Calculated properties

## TiNb2WCo2 (I4mm), +1.5% biaxial strain in the (001) plane
r²SCAN results
cell length a: 4.505 angstrom
length of lattice vector c: 17.73 angstrom
calculated density: 9.883 g/cm3
nearest-neighbor distance averaged over all atoms: 2.671 angstrom
shortest Ti–X distance (X in the first shell): 2.627 angstrom
longest Ti bond length in the first coordination shell: 3.186 angstrom

## Pd7In (#139), uniaxial [001] strain of -1.5%
r²SCAN results
cell length a: 3.978 angstrom
length of lattice vector c: 15.63 angstrom
calculated density: 11.54 g/cm3
nearest-neighbor distance averaged over all atoms: 2.776 angstrom
shortest In–X distance (X in the first shell): 2.803 angstrom
longest In bond length in the first coordination shell: 2.813 angstrom